First-principles data

Sb diffusing interstitially in bixbyite In2O3 (q=+3) was studied in RPA+ on r2SCAN's orbitals (remark: In r2SCAN a form with the displaced host atom further from the guest, or the host further rearranged, lies up to 0.4 eV below the lowest compact form; this method missed its lab check), where its E_m (3D) equals 1.35 eV. Within r2SCAN, Na2Pd3O4 (013) (Immm, #71) (NaO termination above Pd, from the bulk band edges) is found to have an ionisation energy of 3.84 eV. Within r2SCAN, Sm3TlC (100) (Pm-3m, #221) (Sm2C termination above SmTl and, on the other side, SmTl termination above Sm2C) is found to have a mean E_surf of 1.03 J m-2 and a mean tensile surface stress τ (in-plane average) of 0.9 N/m. Within r2SCAN with HSE06 band edges, a V_P center in ordered Cd0.5Zn0.5GeP2 (I-4, #82) (optimal growth conditions for forming the defect) is found to have a formation energy with the Fermi level at midgap of 1.59 eV. PbFCl-type LaSF (100) (LaSF termination above LaSF) was studied in r2SCAN, where its direction-averaged surface stress (tensile positive) equals 0.3 N/m. Within r2SCAN, a neutral V_In center in ordered In0.25Ga1.75O3 (P-1, #2) (in the indium-rich limit) is found to have a formation enthalpy of 9.26 eV. Within r2SCAN, the (010) surface of NaCa2IO6 (P21/c) (ending in O over O, from the bulk band edges) is found to have an ionisation energy of 7.05 eV. Within r2SCAN, wurtzite-stannite Cu2HgGeS4 (010) (2 S termination above 2 Cu, from the bulk band edges) is found to have an ionisation energy of 5.16 eV. Within DD-RSH-CAM, N on O's site in SrSnTeO6 (P312) is found to have a donor level (0/+1) above E_v of 2.71 eV, a donor level (0/+1) below E_c of 3.92 eV, an acceptor level (-1/0) above E_v of 4.68 eV and an acceptor level (-1/0) below E_c of 1.96 eV. Within r2SCAN, Ca2WO5 (001) (C2, #5) (O termination above Ca) is found to have a surface relaxation Δz of the outer O atoms (relative to the slab center, outward positive) of -0.04 Å. Within r2SCAN+rVV10 with HSE06 band edges, a N_Se center in Ag2CdSnSeS3 (Cm, #8) (optimal growth conditions for forming the defect) is found to have an E_form at the VBM (q = +1) of 4.38 eV, an E_form at the VBM (q = 0) of 3.60 eV and an E_form at the VBM (q = -1) of 4.27 eV. Se vacancy in GeSiSe3 (C2/m) (site 4i at 0.31 0 0.12, in the growth that favours it most) was studied in r2SCAN+rVV10 with HSE06 band edges (remark: further charges may be stable; From another starting structure this defect rearranged the whole cell, so a lower form exists, its energies are upper limits, and its levels may be wrong), where its E_form at the VBM (q = +2) equals 1.57 eV, its E_form at the VBM (q = +1) equals 1.15 eV and its E_form at the VBM (q = 0) equals 0.69 eV. A Sb_Ge center in kesterite Ag2ZnGeS4 was studied in r2SCAN with HSE06 band edges, where its unpaired-electron count n_unp at a net charge of +1 equals 0.00, its unpaired-electron count n_unp at a net charge of 0 equals 1 and its unpaired-electron count n_unp at a net charge of -1 equals 0.00. Within r2SCAN, the (010) surface of InGaN2 (Pmc21) (ending in N over Ga) is found to have an occupied surface-state energy referenced to the valence band top of 0.37 eV and a direction-averaged surface stress (tensile positive) of -1.9 N/m. A W_Sn center in kiddcreekite (Cu6SnWS8) (optimal growth conditions for forming the defect) was studied in r2SCAN with HSE06 band edges (remark: further charges may be stable), where its E_form at the VBM (q = +2) equals -0.32 eV, its E_form at the VBM (q = +1) equals 0.28 eV and its E_form at the VBM (q = 0) equals 1.27 eV. A Sr_Ag center in AgCd2AlTe4 (I-42m, #121) was studied in HSE06, where its donor level (0/+1) above E_v equals 1.81 eV and its donor level (0/+1) below E_c equals 0.02 eV.